Computed values

ωB97X-D3(BJ) predicts that the reactant complex of the gas-phase protolysis Ir(acac)(cod) + HCl → Ir(cod)Cl + Hacac (singlet; Hacac: acetylacetone (enol), acac: acetylacetonate, cod: 1,5-cyclooctadiene) has a H–O distance (bond formed in the reaction) of 2.70 Å and a Mayer bond order for the hydrogen–oxygen bond established in the course of the reaction of 0.00.

ωB97X-D3(BJ) gives the gas-phase reaction CoCp(CO) + Si(OH)(CH3)(OSiH3)2 → CoH(OSi(CH3)(OSiH3)2)Cp(CO) (second reactant: a molecular model of a silanol beside a methyl; surface modeled: a low-k organosilicate) a r_H–O (broken bond, product geometry) of 2.39 Å, a Mayer bond index for the cleaved H-O bond in the product of 0.00, a d(Co–H) of the new bond in the product of 1.44 Å, a Mayer bond index for the Co-H bond formed in the product of 0.82, a d(Co–O) of the new bond in the product of 1.88 Å and a Mayer bond index for the Co-O bond formed in the product of 0.75.

ωB97X-D3(BJ) gives the transition state of the gas-phase reaction Mo(cyclo[CH2CHCHCHCHCHCH])(CO)2 + SiF(OH)(OSiH3)2 → MoH(cyclo[CH2CHCHCHCHCHCH])(OSiF(OSiH3)2)(CO)2 (singlet path; second reactant: a molecular model of a silanol beside a fluoride; surface modeled: silica) a length of the breaking H–O bond of 1.40 Å, a Mayer bond order of the scissile hydrogen–oxygen bond of 0.23, a distance between the Mo and H atoms of the bond being made of 1.70 Å, a MBO(Mo···H) for the bond being formed of 0.54, a distance between the Mo and O atoms of the bond being made of 2.20 Å and a MBO(Mo···O) for the bond being formed of 0.37.

ωB97X-D3(BJ) predicts that the gas-phase reaction MoOF4 + C6H5OH → Mo(OC6H5)(OH)F4 (second reactant: a molecular model of a phenolic hydroxyl; surface modeled: an oxidised carbon mask, or a resist) has a r_H–O (broken bond, product geometry) of 3.46 Å, a Mayer bond index for the cleaved H-O bond in the product of 0.00, a d(Mo–O) of the new bond in the product of 1.80 Å, a Mayer bond index for the Mo-O bond formed in the product of 1.08, a d(H–O) of the new bond in the product of 0.97 Å and a Mayer bond index for the H-O bond formed in the product of 0.93.

ωB97X-D3(BJ) gives the gas-phase [Si(CH3)3(OCH3)···SiF(OH)(OSiH3)2]‡ transition state en route to Si(CH3)3(OSiF(OSiH3)2) + CH3OH (singlet path; second reactant: a molecular model of a silanol beside a fluoride; surface modeled: silica) a distance between the H and O atoms of the bond being made of 1.03 Å and a MBO(H···O) for the bond being formed of 0.75.

DFT (r2SCAN) gives the H_i-O_i defect pair in Cu (space group Fm-3m, No. 225) (108-atom host supercell) a H–O distance in the lowest-energy configuration found of 2.64 Å.

ωB97X-D3(BJ) predicts that the transition state of the gas-phase reaction Hf(CH3O)(MeCp)2(CH3) + C6H5OH → Hf(OC6H5)(MeCp)2(CH3) + CH3OH (singlet path; second reactant: a molecular model of a phenolic hydroxyl; surface modeled: an oxidised carbon mask, or a resist) has a distance between the H and O atoms of the bond being made of 1.18 Å and a MBO(H···O) for the bond being formed of 0.45.

ωB97X-D3(BJ) predicts that the gas-phase reaction MoO2Br2 + Si(OOH)(OSiH3)3 → MoO(OOSi(OSiH3)3)(OH)Br2 (second reactant: a molecular model of a hydroperoxide; surface modeled: silica) (remark: the new group bends back onto the metal, which a surface may not allow) has a r_H–O (broken bond, product geometry) of 4.15 Å, a Mayer bond index for the cleaved H-O bond in the product of 0.00, a d(Mo–O) of the new bond in the product of 1.88 Å, a Mayer bond index for the Mo-O bond formed in the product of 1.04, a d(H–O) of the new bond in the product of 0.97 Å and a Mayer bond index for the H-O bond formed in the product of 0.93.

ωB97X-D3(BJ) gives the first-order saddle point on the gas-phase potential energy surface for CH3C(O)OH + cyclo[OSiH2OSiH2] → CH3C(O)OSiH2OSiH2OH (singlet path; second reactant: a molecular model of a siloxane ring of two Si; surface modeled: silica) a length of the breaking H–O bond of 1.36 Å, a Mayer bond order of the scissile hydrogen–oxygen bond of 0.36, a length of the breaking Si–O bond of 1.91 Å, a Mayer bond order of the scissile silicon–oxygen bond of 0.61, a distance between the H and O atoms of the bond being made of 1.07 Å and a MBO(H···O) for the bond being formed of 0.68.

ωB97X-D3(BJ) gives the reactant complex of the gas-phase reaction Mo(CO)5 + SiH3OH → MoH(OSiH3)(CO)5 (singlet; second reactant: a molecular model of a lone silanol, in its smallest model; surface modeled: silica) a length of the H–O bond that is cleaved in the reaction of 0.96 Å, a MBO of the H–O bond that breaks in the reaction of 0.93, a Mo–H distance (bond formed in the reaction) of 2.88 Å, a Mayer bond order for the molybdenum–hydrogen bond established in the course of the reaction of 0.02, a Mo–O distance (bond formed in the reaction) of 2.34 Å and a Mayer bond order for the molybdenum–oxygen bond established in the course of the reaction of 0.19.

ωB97X-D3(BJ) gives the gas-phase TS connecting the reactants CH3CH2OH and Si(CH3)(OSiH3)3 with the products CH4 and Si(OSiH3)3(OCH2CH3) (singlet path; second reactant: a molecular model of a methyl; surface modeled: a low-k organosilicate) a length of the breaking H–O bond of 1.26 Å, a Mayer bond order of the scissile hydrogen–oxygen bond of 0.33, a length of the breaking Si–C bond of 2.15 Å, a Mayer bond order of the scissile silicon–carbon bond of 0.65, a distance between the H and C atoms of the bond being made of 1.33 Å and a MBO(H···C) for the bond being formed of 0.48.

ωB97X-D3(BJ) predicts that the product complex of the gas-phase reaction CH3CH2OH + Si(OH)3(Si(OH)3) → SiH(OH)3 + Si(OH)3(OCH2CH3) (singlet; second reactant: a molecular model of an oxygen vacancy, which is an Si-Si bond; surface modeled: silica) has a length of the H–O bond that is cleaved in the reaction of 4.78 Å, a MBO of the H–O bond that breaks in the reaction of 0.00, a breaking Si–Si bond length of 4.01 Å, a Mayer bond order of the breaking Si–Si bond of 0.00, a H–Si distance (bond formed in the reaction) of 1.48 Å and a Mayer bond order for the hydrogen–silicon bond established in the course of the reaction of 0.96.

ωB97X-D3(BJ) predicts that the pre-reaction complex for Mo(CO)5 + Si(OH)(OSiH3)3 → MoH(OSi(OSiH3)3)(CO)5 in the gas phase (singlet; second reactant: a molecular model of a lone silanol; surface modeled: silica) has a length of the H–O bond that is cleaved in the reaction of 0.96 Å, a MBO of the H–O bond that breaks in the reaction of 0.91, a Mo–H distance (bond formed in the reaction) of 2.91 Å, a Mayer bond order for the molybdenum–hydrogen bond established in the course of the reaction of 0.00, a Mo–O distance (bond formed in the reaction) of 2.33 Å and a Mayer bond order for the molybdenum–oxygen bond established in the course of the reaction of 0.16.

ωB97X-D3(BJ) gives the transition state of the gas-phase reaction RuO4 + Si(OH)(NH2)3 → RuO3(OSi(NH2)3)(OH) (singlet path; second reactant: a molecular model of a silanol on nitride; surface modeled: silicon nitride) a length of the breaking H–O bond of 1.30 Å, a Mayer bond order of the scissile hydrogen–oxygen bond of 0.32, a distance between the Ru and O atoms of the bond being made of 2.15 Å, a MBO(Ru···O) for the bond being formed of 0.56, a distance between the H and O atoms of the bond being made of 1.13 Å and a MBO(H···O) for the bond being formed of 0.61.

ωB97X-D3(BJ) gives the transition state of the gas-phase reaction Ru(chd)(CO)2 + Si(OH)(CH3)(OSiH3)2 → RuH(OSi(CH3)(OSiH3)2)(chd)(CO)2 (singlet path; second reactant: a molecular model of a silanol beside a methyl; surface modeled: a low-k organosilicate; chd: 1,3-cyclohexadiene) a length of the breaking H–O bond of 1.48 Å, a Mayer bond order of the scissile hydrogen–oxygen bond of 0.20, a distance between the Ru and H atoms of the bond being made of 1.60 Å, a MBO(Ru···H) for the bond being formed of 0.61, a distance between the Ru and O atoms of the bond being made of 2.17 Å and a MBO(Ru···O) for the bond being formed of 0.42.